Calculated properties

RbVB$_2$O$_6$ (Pna2$_1$) by r2SCAN meta-GGA => lowest eigenvalue of the piezoelectric strain tensor d$_{3jk}$ (field along polar axis 3) -4.1 pC/N, maximum shear-mode piezoelectric charge coefficient 10.1 pC/N, maximum thickness-shear mode (TSM) coupling k² 3.5 %